Calculated properties

The (110) surface of Na2HgSe2 in I4/mmm, No. 139 (9.0 Å thick layer) was studied in TASK, where its theoretical minimum direct band gap equals 2.761 eV.

Sc4SnBiN2 in P-6m2, No. 187 was studied in r²SCAN, where its formation energy from the elements equals -1.4 eV per atom.

The (010) surface of Ag2Pd3Sn in C2/m (8.3 Å film) was studied in r²SCAN, where its E_surf equals 1.2 J/m².

Fe5Co3B8 in Pmm2, No. 25 was studied in SevenNet-l3i5 (machine-learned potential), where its formation energy from the elements equals -0.4 eV per atom.

Within HSE06, a (110) slab of ScPt (around 14 angstroms thick, outermost platinum swapped out for nickel) is found to have an average DOS within approximately ±0.2 eV of the Fermi level of 0.501 states/eV per atom.

The (100) surface of YTi2Co2 in I4/mmm, No. 139 (16.4 Å thick layer) was studied in HSE06, where its theoretical electronic band gap equals 0.0 eV.

Within r²SCAN, Ge on the P site (Ge_P) in ordered Ga0.5Al0.5P0.5As0.5 in P3m1, No. 156 (1 in every 9 substituted) (remark: doubtful) is found to have a net spin magnetisation per cell of 0.236 μ_B and a largest local spin magnetic moment μ_spin of 0.030 μ_B.

Within TM, Sn on the Nb site (Sn_Nb) in Ba2AlNbO6 in Fm-3m, No. 225 (1 in every 4 substituted) (remark: doubtful) is found to have a net spin magnetisation per cell of 0.001 μ_B and a largest local spin magnetic moment μ_spin of 0.000 μ_B.

Within r2SCAN+SOC, Ga substituting for Ge in Y3Al4Ge2 in P31m (1 in 6) is found to have an average DOS within approximately ±0.4 eV of the Fermi level of 0.398 states/eV per atom.

The (010) surface of WSb2S in C2/m, No. 12 (6.4 Å thick layer) was studied in r2SCAN+SOC, where its average DOS within approximately ±0.2 eV of the Fermi level equals 0.365 states/eV per atom.

Within r2SCAN+rVV10, a neutral native Sb interstitial (Sb_i) in MgLa2Ni3Sb4 in P-4m2, No. 115 (supercell of 30 atoms) is found to have an average DOS within approximately ±0.4 eV of the Fermi level of 0.415 states/eV per atom.

Within HSE06, the (11-20) surface of trigonal Li2ZrF6 (10.0 Å thick layer) is found to have a theoretical minimum direct band gap of 8.076 eV.

Within r2SCAN+D3(BJ), In3GaTe10 in Cm is found to have an electron effective mass of 0.25 m0.

Within HSE06, the (11-20) surface of ordered Hf0.5Ti0.5As0.5P0.5 in P-3m1, No. 164 (7.2 Å thick layer) is found to have a theoretical electronic band gap of 0.0 eV.

NiAg2Zn5 in I4/mmm, No. 139 was studied in HSE06, where its average DOS within approximately ±0.4 eV of the Fermi level equals 0.218 states/eV per atom.

The (001) surface of FeCoNi3 in Cmcm, No. 63 (5.2 Å thick layer) was studied in r²SCAN, where its average DOS within approximately ±0.2 eV of the Fermi level equals 0.810 states/eV per atom, its spin polarization near the Fermi level equals -65.80 % and its largest local spin magnetic moment μ_spin equals 3.290 μ_B.

Ag on the Pd site (Ag_Pd) (4-fold site) in Pd7BiAs2 in Fmmm, No. 69 (1 in every 21 substituted) was studied in BEEF-vdW (remark: doubtful: the cells may differ in a second way, such as a distortion that only some of them made, so their differences needn't come from the stated change), where its average DOS within approximately ±0.4 eV of the Fermi level equals 0.513 states/eV per atom.

Within HISS, a neutral vacancy on the O sublattice (V_O) (site 3 of 4) in Ti3GeO8 in P2, No. 3 (supercell of 24 atoms) is found to have a theoretical width of the largest electronic gap close to EF of 3.269 eV and a theoretical HOMO-LUMO energy gap ΔEHL of 3.269 eV.

A neutral native Se interstitial (Se_i) in Cd5HgS4Se2 in P3m1, No. 156 (36-atom supercell, referenced to the pure elements) was studied in r²SCAN, where its formation enthalpy equals 1.4 eV.

A neutral S vacancy in MgHg4STe4 in Imm2 (50-atom cell) was studied in HSE06, where its theoretical width of the largest electronic gap close to EF equals 0.816 eV and its theoretical HOMO-LUMO energy gap ΔEHL equals 0.816 eV.

Within r2SCAN+D3(BJ), Sc on the Ba site (Sc_Ba) in ordered Ba0.5Ca0.5O in Pnma, No. 62 (1 in every 8 substituted) (remark: doubtful: it includes the strain energy of another functional's geometry) is found to have a substitution energy E_sub of 1.2 eV.

Ba on the Cs site (Ba_Cs) in CsVS3 in P-1, No. 2 (25% Ba-doped) was studied in HSE12s (remark: doubtful: the run may have ended in a false, metastable or unconverged electronic or spin state), where its net spin magnetisation per cell equals 1 μ_B and its largest local spin magnetic moment μ_spin equals 1.722 μ_B.

Within PBEsol, NbAl8 in C2/m, No. 12 (intermediate defect pair) is found to have an average DOS within approximately ±0.4 eV of the Fermi level of 0.431 states/eV per atom.

Within vdW-DF3-opt1, Nb3Te in Pm-3n, No. 223 is found to have an average DOS within approximately ±0.4 eV of the Fermi level of 0.542 states/eV per atom.